Sn4SiCGe4 (space group P1), +0.5% biaxial strain in the (001) plane by PBEsol → volume 24 Å³ per atom